Calculated properties

r2SCAN meta-GGA predicts that Cr at the Σ5 (310)[001] symmetric tilt grain boundary in fcc Cu (one solute atom per 0.81 nm²) (remark: not checked against measurements) has a surface segregation energy from a substitutional site in bulk Cu, solute at its most stable site on either fracture surface (negative if bound) of -0.20 eV.